PBEsol gives Pt on Ag's site at the 1/2⟨110⟩ edge dislocation in Ag [Fm-3m] (Burgers vector 1/2⟨110⟩, line along ⟨112⟩, glide plane (111), one defect per 9.9 Å of line) a Pt nearest-neighbour distance at the dislocation core of 2.77 Å, a Löwdin charge on Pt at the dislocation core of -0.27 e, a distance from the dislocation core center to the most stable site of 6.4 Å and an excess Voronoi volume of the lowest-energy site, evaluated in the undecorated dislocation core of -2.1 %.